First-principles data

| compound | functional | remark | transition-state C–N bond length for the bond being broken [Å] | magnitude of the imaginary frequency at the transition state in the rigid-slab approximation [cm⁻¹] | net charge on the adsorbate at the saddle point (Bader partitioning) [e] | ZPE(TS) − ZPE(reactant state) [eV] |
|---|---|---|---|---|---|---|
| CH$_3$CH(CH$_3$)NCHCH* → CH$_3$CH(CH$_3$)N* + C$_2$H$_2$* on Al-terminated Ni$_2$Al$_3$(10$\bar{1}$1) | rev-vdW-DF2 | - | 2.00 | 288 | -3.19 | -0.13 |
| CH$_3$N(CH$_3$)CH$_2$CHNCH* → N(CH$_3$)$_2$* + CH$_2$CHNCH* on Al-terminated NiAl(100) | rev-vdW-DF2 | - | 2.06 | 369 | -2.90 | -0.10 |
| the reaction CHCN* → CHC* + N* on Al/Cu-terminated θ-CuAl2(101) | rev-vdW-DF2 | the surface itself rearranges | 2.03 | 355 | -3.54 | -0.09 |